DFT-LDA gives Ga₂LaRh₃ in P6/mmm, No. 191 an average DOS within approximately ±0.4 eV of the Fermi level of 0.516 states/eV per atom.
DFT (PBEsol) gives the Vac_Sb⁰ defect (6-fold site) in KSb₅V₃ in P6/mmm, No. 191 (27-site supercell) an average DOS within approximately ±0.4 eV of the Fermi level of 0.661 states/eV per atom.
DFT (PBEsol) predicts that the V_Ge⁰ defect in Cu₅Ge in R32, No. 155 (24-atom supercell, Cu-rich conditions) (remark: doubtful) has a defect formation enthalpy ΔHf of 1.45 eV.
r2SCAN meta-GGA gives a neutral Se vacancy (site 1 of 2) in Tl2Cu2SnSe4 in Fmm2 (36-atom cell, from the pure elements) a defect formation enthalpy ΔHf of 1.04 eV.
r²SCAN+D3(BJ)-ATM gives Hf₂Pt₉Sb in P4/mmm, No. 123 an average DOS within approximately ±0.4 eV of the Fermi level of 0.365 states/eV per atom.
DFT-LDA gives the (11-20) surface of Mo2C in R-3m (5.9 Å film) an electron work function of 4.02 eV. In experiments on Mo2C (phase not stated), the work function is 4.74 eV.
DFT (PBEsol) predicts that O₄STe in Ima2, No. 46 (remark: without LO-TO splitting) has an ω_max(Γ) of 930 cm⁻¹.
HSE06 hybrid DFT gives Au₂K₂Te₄Zr in C222, No. 21 a K0 of 23 GPa.
LAK predicts that Ga2Mg3Bi3 in Fmmm (remark: doubtful) has an average DOS within approximately ±0.4 eV of the Fermi level of 0.353 states/eV per atom.
DFT (PBEsol) predicts that the V_Se⁰ defect (next to 3 As) in a sheet of AsBiSe₃ (45-site supercell) has an electron work function of 4.55 eV.
LDA+U gives NiC2N2SeS in Cm a net magnetic moment μ of 0.29 μB/atom.
PET-MAD-S 1.6 (machine-learned potential) gives the (112̄0) surface plane of AuIn₄Sb in R3̄m, No. 166 (6.9 Å thick layer) a surface energy of 0.51 J/m^2.